Simulation summary

rhombohedral ZnCd₂BeS₄ (space group R3m, no. 160); DFT-PBEsol (remark: without LO-TO splitting); top zone-centre optical mode 602 1/cm
trigonal SbS (space group P3̄m1, no. 164), Sn-for-Sb substitution (site 2 of 3), substituted fraction x = 1/24; optB86b-vdW (remark: doubtful: it includes the strain energy of another functional's geometry); substitution energy -0.40 eV
MoGeSi (space group P4/mmm); WC; N(E) within ~0.4 eV of EF 0.190 states/eV per atom
monoclinic I (space group C2, no. 5), substitutional Te dopant (site 3 of 4), substituted fraction x = 1/24; r²SCAN+D3(BJ); substitution energy 0.70 eV
orthorhombic CuAg₆Au₅ (space group Immm, no. 71), neutral missing Au atom (site 3 of 3), 36-atom host supercell, chemical potentials taken from the elemental phases; DFT-PBEsol; formation enthalpy 1.21 eV
MoCr4 (space group I4/m); DFT (LDA); mean atomic volume 11.7 Å^3/atom
(112̄0) rhombohedral AlSr surface (space group R3̄m, no. 166), 4.5 Å thick layer; hybrid DFT (HSE06); calculated VBM–CBM gap 0.00 eV
RbSbO2 (space group C2/c), (001) surface, 9.3 Å film; BEEF-vdW (remark: doubtful: it includes the strain energy of another functional's geometry); surface energy per unit area 0.27 J m-2
(010) monoclinic W₂Ti₂C₃ surface (space group C2/m, no. 12), 7.6 Å thick layer; hybrid DFT (HSE06); vacuum work function 3.62 eV
(110) orthorhombic MoV₃ surface (space group Cmcm, no. 63), 4.9 Å thick layer; hybrid DFT (HSE06); N(E) within ~0.2 eV of EF 0.631 states/eV per atom
(010) orthorhombic Mn₂TaB₄ surface (space group Immm, no. 71), 6.2 Å thick layer; DFT-PBEsol; surface energy per unit area 3.83 J m-2
hexagonal Cu₂PdY₃Mg₃ (space group P6̄2m, no. 189); DFT (r2SCAN); a-axis length 7.450 Å; unit-cell edge length c 4.026 Å; calculated density 4.918 g/cm^3; average nearest-neighbor distance ⟨dNN⟩ 2.848 Å; closest atom–atom distance 2.705 Å
(100) tetragonal Li₂O surface (space group P4₂/mnm, no. 136), 10.7 Å thick layer; HISS; IP 4.63 eV
tetragonal In₅FeY (space group P4/mmm, no. 123), neutral interstitial B atom, 28-atom host supercell, chemical potentials taken from the elemental phases; PET-OMat-S (machine-learned potential); formation enthalpy 1.67 eV
LaRhIn2 (space group Cmcm), (001) surface, 11.9 Å film; HISS; calculated VBM–CBM gap 0.00 eV
tetragonal Mg₂GePbP₄ (space group I4̄, no. 82); MACE-MPA-0 (machine-learned potential); mean atomic volume 24.7 Å^3/atom
Ti₂MgO₄ spinel (space group Fd3̄m, no. 227); vdW-DF2; N(E) within ~0.4 eV of EF 0.637 states/eV per atom; spin polarisation of the electronic states near the Fermi level 15.78 %; highest spin magnetic moment among all atomic sites 0.241 Bohr magnetons
MgSb2F8 (space group C2/m); HSE06+D3; electron effective mass 1.26 m_0
rhombohedral Sc₄SbAs₃O₁₂ (space group R3m, no. 160); MACE-MPA-0+D3(BJ) (machine-learned potential); bulk modulus K 85 GPa
rhombohedral Cr₄V₃ (space group R3̄, no. 148), Ti-for-Cr substitution (next to 8 Cr), substituted fraction x = 1/16; DFT (r2SCAN); substitution energy 0.30 eV
tetragonal Mo₆VTi (space group P4/mmm, no. 123), Sn-for-vanadium substitution, substituted fraction x = 1/4; DFT (LDA) (remark: doubtful: it includes the strain energy of another functional's geometry); substitution energy 1.33 eV
(101̄0) trigonal Al₂CuRu₃ surface (space group P3̄m1, no. 164), 7.3 Å thick layer; DFT (r2SCAN); N(E) within ~0.2 eV of EF 0.678 states/eV per atom
SnS (space group I4/m), (100) surface, 11.1 Å film; MS-PBEl (remark: doubtful: it includes the strain energy of another functional's geometry); surface energy per unit area 0.02 J m-2
orthorhombic Ti₃NbO₈ (space group Pmm2, no. 25), neutral Nb-on-Ti antisite (site 3 of 3), 24 atoms per supercell; DFT-PBEsol; N(E) within ~0.4 eV of EF 0.519 states/eV per atom
monoclinic IrCo₂Mn₃Si₆ (space group C2/m, no. 12); DFT-PBEsol; E_f -0.55 eV atom⁻¹
hexagonal BaGe₂ (space group P6/mmm, no. 191); hybrid DFT (HSE06) (remark: doubtful); N(E) within ~0.4 eV of EF 0.465 states/eV per atom
monoclinic Ti₂Hf₂Se₅Te₃ (space group Pm, no. 6), two-dimensional crystal, 1 layer thick; rVV10; cleavage energy Ecl 0.39 J m-2
CsMgBr3 (space group P63/mmc), (10-10) surface, 6.5 Å film; hybrid DFT (HSE06); IP 6.56 eV
KYSiS4 (space group P21), Hf substituting for Y, 1 in 4; DFT-PBEsol; total magnetization of the cell 1 Bohr magnetons; highest spin magnetic moment among all atomic sites 0.374 Bohr magnetons
tetragonal Cu₃AgCo₃ (space group I4mm, no. 107); r²SCAN+rVV10; N(E) within ~0.4 eV of EF 0.523 states/eV per atom; spin polarisation of the electronic states near the Fermi level -50.50 %; highest spin magnetic moment among all atomic sites 1.952 Bohr magnetons
monoclinic Ga₄PdSc (space group P2₁/m, no. 11); N12; N(E) within ~0.4 eV of EF 0.314 states/eV per atom
orthorhombic SnNiFeO₄ (space group Imma, no. 74), neutral Ni-on-Sn antisite, 28 atoms per supercell; DFT (r2SCAN); N(E) within ~0.4 eV of EF 0.223 states/eV per atom; spin polarisation of the electronic states near the Fermi level -99.59 %; highest spin magnetic moment among all atomic sites 3.737 Bohr magnetons